{"compound": "Ti₃MoCN", "space_group": "Imm2, No. 44", "system": "+3% uniaxial strain along [010]", "method": "DFT-r2SCAN", "volume per atom [A^3/atom]": 13}
{"compound": "AuZnGa", "space_group": "F-43m", "method": "DFT (LDA)", "remark": "without LO-TO splitting", "highest phonon wavenumber at q = 0 (without LO–TO splitting) [cm⁻¹]": 168}
{"compound": "NbMo₃C₂N₂", "space_group": "P3m1, No. 156", "system": "+2.4% biaxial strain in the (0001) plane", "method": "DFT-PBEsol", "mean density of states in a window of roughly ±0.2 eV centred on EF [states/eV per atom]": 0.294}
{"compound": "AuIn₃", "space_group": "I4/mmm, No. 139", "method": "DFT-PBEsol", "volume per atom [A^3/atom]": 22}